Calculated properties

We ran rev-vdW-DF2 on the surface reaction CH$_{3}$OH* → CH$_{2}$OH* + H* over Mo(321) in the presence of 1.8 adsorbed acac groups per nm² (1.67 nm² cell, acac: acetylacetonate) (remark: not checked against measurements; the layer has a lower arrangement that the search missed) and found that its reaction energy relative to isolated adsorbed species, without coadsorbate interactions is -0.66 eV. When the reaction In(CH3)3(g) + H* → In(CH3)2* + CH4(g) (exchange with a surface group; the molecule's C atom bonds to the surface group's H atom, and the rest of the molecule stays on the surface) at a surface P atom on InP(001) 2×2 surface under H coverage (one H on each dimer, 1.39 nm² cell) is calculated with HSE06-D3(BJ)//r2SCAN+rVV10 (remark: not checked against measurements), the energy of the separated products relative to the separated reactants, at the best site found is -1.84 eV, the reaction energy from separated reactants to adsorbed products, before desorption is -2.07 eV and the desorption energy of the volatile product is 0.27 eV. We ran r2SCAN+rVV10//rev-vdW-DF2 on the reaction Al(CH3)Cl* → Al(CH3)* + Cl* on Al/Cu-terminated η2-CuAl(001) (axes b < c < a) (remark: this method puts whole depositions too far uphill) and found that its reaction energy relative to isolated adsorbed species, without coadsorbate interactions is 0.24 eV. When the etch step (*NH)2(*O)SiF + HF(g) + NH3(g) → (*NH)(*O)SiF2···*NH2 + NH3(g) (HF adding across the Si-N back bond, with NH3 as the proton's relay; NH in place of two of the site's O neighbours) on SiO$_{2}$(101) (α-cristobalite) with a surface hydroxyl density of 4.9 nm⁻² in the form of single silanols (1.63 nm² cell) is calculated with HSE06-D3(BJ)//r2SCAN+rVV10 (remark: not checked against measurements), the reaction energy from the separated reactants to the separated products is -0.43 eV, the reaction energy from the separated reactants to the adsorbed products, before desorption is -0.95 eV and the energy to desorb the gaseous product is 0.51 eV. When the dissociation of adsorbed N$_{2}$O into adsorbed N$_{2}$ and O on CH$_{2}$CHCH$_{2}$-precovered Ir(111) (2.9 CH$_{2}$CHCH$_{2}$ per nm²) (1.03 nm² cell) is calculated with RPBE//rev-vdW-DF2 (remark: not checked against measurements), the reaction energy relative to isolated adsorbed species, without coadsorbate interactions is -1.93 eV. We ran optB88-vdW//rev-vdW-DF2 on CHCCHCCHO(ads) → CHCCHCCO(ads) + H(ads) on the Rh(100) surface (remark: not checked against measurements) and found that its reaction energy relative to isolated adsorbed species, without coadsorbate interactions is 0.02 eV. When the reaction CO* → C* + O* on Al/Ru-terminated RuAl(110) is calculated with optB88-vdW//rev-vdW-DF2 (remark: not checked against measurements), the reaction energy relative to isolated adsorbed species, without coadsorbate interactions is 0.01 eV. When the etch step (*N)2(*NH)Si(CH3) + HF(g) + H2O(g) → (*N)2SiF(CH3)···*NH2 + H2O(g) (HF adding across the Si-N back bond (to *NH), with H2O as the proton's relay) on (0001) face of beta-Si$_{3}$N$_{4}$ carrying 6.0 NH$_{2}$ and 6.0 NH groups per square nanometer (1.50 nm² cell) is calculated with RPBE//r2SCAN+rVV10 (remark: not checked against measurements), the reaction energy from separated reactants to separated products is 1.16 eV, the ΔE$_{r}$ for the most favorable site identified (isolated reactants → isolated products) is 1.03 eV and the reaction energy from separated reactants to adsorbed products is 0.98 eV. When the reaction P=O + H2 → P(H)-OH of one molecule with one P=O bond in phosphorus-doped oxide (PSG) with 1 P per 8 Si (Si$_{32}$P$_{4}$O$_{74}$ cell) (lowest found in a search over such bonds) is calculated with rev-vdW-DF2 on r2SCAN+rVV10 geometries (remark: the same calculation in r2SCAN+rVV10 missed its lab check on reaction energies; the glass is a bond-switching model), the Δ$_{r}$E relative to the infinitely separated molecule and glass, negative if exoergic is 0.52 eV. When the surface reaction SiBr$_{3}$(a) → SiBr$_{2}$(a) + Br(a) on the Si termination of HfSi(210) (unit cell axes b < c < a) is calculated with optB88-vdW//rev-vdW-DF2 (remark: not checked against measurements), the reaction energy relative to isolated adsorbed species, without coadsorbate interactions is -0.42 eV. When the etch step *OH + *OH → *O + H2O(g) (H2O forming from OH and a neighbouring OH; once the site has reacted with 2 HBr) on clean IrO$_{2}$(110) slab (1.20 nm² cell) is calculated with r2SCAN+rVV10 (remark: not checked against measurements; the initial surface may have a lower form), the surface reaction energy before product desorption is 1.48 eV. When the reaction Pt(CH2)(CH3)2(Cp)* → Pt(CH3)2(Cp)* + CH2* on Pt(111) is calculated with rev-vdW-DF2 (remark: this method puts whole depositions too far uphill; an adsorbate's ring lies on the surface, and has nearly left its metal), the reaction energy relative to isolated adsorbed species, without coadsorbate interactions is -0.49 eV. When the reaction HCOOH* → HCOO* + H* on Ru(10$\bar{1}$5) precovered with 1.2 DMPD per nm² (1.69 nm² cell, dmpd: 2,4-dimethylpentadienyl) is calculated with optB88-vdW//rev-vdW-DF2 (remark: not checked against measurements), the reaction energy relative to isolated adsorbed species, without coadsorbate interactions is -1.32 eV. When the reaction Mo((CH3)3CN)2(N(CH3)2)2* → Mo((CH3)3CN)(N(CH3)2)2* + (CH3)3CN* on Mo/Si-terminated tetragonal MoSi2(110) is calculated with r2SCAN+rVV10//rev-vdW-DF2 (remark: this method puts whole depositions too far uphill), the reaction energy relative to isolated adsorbed species, without coadsorbate interactions is -2.14 eV. When the etch step *Ga + *AsH + HF(g) + NH3(g) → *Ga-F + *AsH-H + NH3(g) (HF splitting its H-F bond over Ga and AsH, with NH3 as the proton's relay) on GaAs(110), with one OH on each top Ga and one H on each top As (1.35 nm² cell) is calculated with RPBE//r2SCAN+rVV10 (remark: not checked against measurements; other bonds change too; the surface is metastable, as it has a lower form), the reaction energy from the separated reactants to the separated products is 0.96 eV and the reaction energy from the separated reactants to the adsorbed products, before desorption is 0.69 eV. We ran rev-vdW-DF2 on the cleavage of HCN* into CN* and H* on the Al/Cu-terminated (101) surface of θ-phase CuAl$_{2}$ (remark: not checked against measurements) and found that its reaction energy relative to isolated adsorbed species, without coadsorbate interactions is 0.42 eV.